First-principles data

Within PET-OMAD-S (machine-learned potential), Na2ScBiSb [P4/nmm] (at 1.5 GPa) is found to have a volume per atom of 28.2 A^3/atom.

Ni6B2Sn5 [P-62m] was studied in GGA-PBE, where its largest atomic spin magnetic moment equals 0.000 μB.